First-principles data

Crystal, Symmetry, Method, Result
CGe6Sn, Pm, PET-MAD-S 1.6 (machine-learned potential), highest zone-centre vibration of the computed cell 604.8 cm⁻¹
OS2Sr3, P-3m1, PBEsol, highest zone-centre vibration of the computed cell 329.8 cm⁻¹
Ga2In2As3Sb, Fmm2, r2SCAN, highest zone-centre vibration of the computed cell 238.8 cm⁻¹
S3Se2Sn4Sr, Imm2, PET-OMAD-S (machine-learned potential), highest zone-centre vibration of the computed cell 221.9 cm⁻¹
InAl3P3As, Amm2, GFN1-xTB (tight binding), highest zone-centre vibration of the computed cell 374.8 cm⁻¹
MgP4Si2Zn, Cm, HSE06, highest zone-centre vibration of the computed cell 516.1 cm⁻¹; energy of mixing from MgSiP2 and ZnSiP2 in the Cm structure 9.361 meV/atom
AgCuSe4SiZn, I-4, HSE06, highest zone-centre vibration of the computed cell 415.2 cm⁻¹; energy of mixing from Cu2ZnSiSe4 and Ag2ZnSiSe4 in the I-42m structure 8.719 meV/atom; hole mass (harmonic mean over directions) 0.359 m_e
CdGaSSb, R3m, HSE06, highest zone-centre vibration of the computed cell 306.2 cm⁻¹
Ba2Cu2La2S4SeTe, Amm2, PBEsol, highest zone-centre vibration of the computed cell 265.5 cm⁻¹
CGeSc3, Pm-3m, SevenNet-0 (machine-learned potential), highest zone-centre vibration of the computed cell 567.6 cm⁻¹
CdSSeZn, Pmc2_1, r2SCAN, highest zone-centre vibration of the computed cell 305.5 cm⁻¹
rock-salt SrS, Fm-3m, r2SCAN, highest zone-centre vibration of the computed cell 221.4 cm⁻¹
Ag3AuTe2, R32, PBEsol, highest zone-centre vibration of the computed cell 186.6 cm⁻¹
O12WY6, R-3, PBEsol, highest zone-centre vibration of the computed cell 782.3 cm⁻¹
Cl3CsLi2, P-4m2, HSE06, highest zone-centre vibration of the computed cell 387.8 cm⁻¹
BrClLuS2Sc, Pmm2, r2SCAN+D3(BJ), highest zone-centre vibration of the computed cell 357.8 cm⁻¹; energy of mixing from LuScS2Br2 and LuScS2Cl2 in the Pmm2 structure 4.478 meV/atom
AuC2Rb, P4_2/mmc, HSE06, highest zone-centre vibration of the computed cell 2079 cm⁻¹
Rb2PdCdHgCl8, Cm, r2SCAN+D3(BJ)-ATM, highest zone-centre vibration of the computed cell 335.7 cm⁻¹
MgO5Zr2, Cmcm, r2SCAN, highest zone-centre vibration of the computed cell 727.5 cm⁻¹
arsenopyrite-type AsFeTe, -, PBEsol, highest zone-centre vibration of the computed cell 332.5 cm⁻¹
Cs2F5Sb, Cmcm, PBEsol, highest zone-centre vibration of the computed cell 514.3 cm⁻¹
Cd3Zn2S4Te, Imm2, PBEsol0, highest zone-centre vibration of the computed cell 326.7 cm⁻¹
Al3Pb, Pm-3m, PBEsol, highest zone-centre vibration of the computed cell 206.7 cm⁻¹
SrCaAs2, P-6m2, HSE06, highest zone-centre vibration of the computed cell 230.6 cm⁻¹